Computed values

Compound	Case	Method	Remark	Coating-induced spin moment change of the ferromagnetic slab [μB per molecule]
clean Ni(111)	ordered monolayer of the thiol C6HF5S (R-SH → RS* + ½ H2, R = pentafluorophenyl), 3.85 molecules per nm², 2 per cell	rev-vdW-DF2	not checked against measurements; uncertain by about 0.2 μB	-0.4
clean Co(0001)	ordered monolayer of the alkyne C20H38 (R-C≡CH → RCC* + ½ H2, R = octadecyl), 5.44 molecules per nm², 2 per cell	rev-vdW-DF2	not checked against measurements; uncertain by about 0.2 μB	-1.7